We ran r²SCAN+rVV10 on Bi₄In₄K₃ in C2/m and found that its D_calc is 5.88 g/cm^3, its cohesive energy is 2.46 eV per atom and its electronic density of states at the Fermi level N(EF) is 0.195 per eV per atom.

When MnY₃O₇ in C222₁ is calculated with DFT-r2SCAN, the D_calc is 5.21 g/cm^3, the energy above the convex hull of competing phases is 81 meV per atom and the cohesive energy is 6.38 eV per atom.

We ran DFT-r2SCAN on In₂Sr₆N in P1̄ and found that its D_calc is 4.09 g/cm^3, its energy above the convex hull of competing phases is -9 meV per atom, its cohesive energy is 2.80 eV per atom and its electronic density of states at the Fermi level N(EF) is 0.26 per eV per atom.

When Cu₃O₂ in R3̄m is calculated with DFT-r2SCAN, the D_calc is 5.89 g/cm^3, the energy above the convex hull of competing phases is 129 meV per atom, the cohesive energy is 3.96 eV per atom and the electronic density of states at the Fermi level N(EF) is 0.19 per eV per atom.

When HfVCl6 in P-31c is calculated with r²SCAN+U+rVV10, the D_calc is 3.75 g/cm^3 and the energy above the convex hull of competing phases is -19 meV per atom.

When Be₃AuOs₂ in P4/mmm is calculated with DFT-r2SCAN, the D_calc is 14.54 g/cm^3, the energy above the convex hull of competing phases is 158 meV per atom, the cohesive energy is 5.29 eV per atom and the electronic density of states at the Fermi level N(EF) is 0.48 per eV per atom.

When NaCo₂(SeO₄)₂(OH)·H₂O in Cm is calculated with r²SCAN+U, the D_calc is 3.94 g/cm^3 and the energy above the convex hull of competing phases is -8 meV per atom.

When CdAg₂SiS₄ in Pc is calculated with DFT-r2SCAN, the D_calc is 4.51 g/cm^3, the energy above the convex hull of competing phases is -16 meV per atom and the cohesive energy is 3.49 eV per atom.

When KCuCO₃F in Pmc2₁ is calculated with DFT-r2SCAN, the D_calc is 3.35 g/cm^3, the energy above the convex hull of competing phases is -17 meV per atom and the cohesive energy is 4.82 eV per atom.

We ran DFT-r2SCAN on SrAg3F6 in P21/c and found that its D_calc is 5.49 g/cm^3, its energy above the convex hull of competing phases is 79 meV per atom and its cohesive energy is 3.63 eV per atom.

We ran DFT-r2SCAN on strontium thioaluminate in Cccm and found that its D_calc is 2.70 g/cm^3, its energy above the convex hull of competing phases is 9 meV per atom and its cohesive energy is 4.66 eV per atom.

We ran r²SCAN+rVV10 on InCd₂AgS₄ in Cm and found that its D_calc is 4.85 g/cm^3, its energy above the convex hull of competing phases is 27 meV per atom and its cohesive energy is 3.24 eV per atom.

When Ag₁₂Sr in I4/mmm is calculated with DFT-r2SCAN, the D_calc is 9.11 g/cm^3, the energy above the convex hull of competing phases is 20 meV per atom, the cohesive energy is 2.85 eV per atom and the electronic density of states at the Fermi level N(EF) is 0.30 per eV per atom.

We ran DFT-r2SCAN on Mo₄Gd₄O₁₁ in Pbam and found that its D_calc is 7.94 g/cm^3, its energy above the convex hull of competing phases is -39 meV per atom and its cohesive energy is 6.56 eV per atom.

We ran r²SCAN+rVV10 on V₈O in P1̄ and found that its D_calc is 6.32 g/cm^3, its energy above the convex hull of competing phases is 21 meV per atom, its cohesive energy is 5.24 eV per atom and its electronic density of states at the Fermi level N(EF) is 1.02 per eV per atom.

We ran DFT-r2SCAN on Hf₂NiN₂ in P3̄m1 and found that its D_calc is 10.40 g/cm^3, its energy above the convex hull of competing phases is 547 meV per atom, its cohesive energy is 6.45 eV per atom and its electronic density of states at the Fermi level N(EF) is 0.30 per eV per atom.